Simulation summary

- TiPtO4 in C2/m: r2SCAN+D3(BJ) mean atomic volume 11.6 Å^3/atom
- TaCoNi2 in Amm2: DFT-r2SCAN mean atomic volume 11.9 Å^3/atom
- SrCaRu2O6 in C2/m: DFT-r2SCAN mean atomic volume 11.5 Å^3/atom
- PdRu in P-3m1: DFT-r2SCAN mean atomic volume 14.2 Å^3/atom